Computed values

PET-MAD (a learned potential) gives Ge migration along the O–Zn–O path (Zn substituting for Si⁴⁺) at the Si(111)/SiO2 interface (model A, around site 8, Si–O–Si angles of 131° and 117°) a formation energy relative to the atom in crystalline Si of -0.35 eV and a migration barrier of 0.526 eV.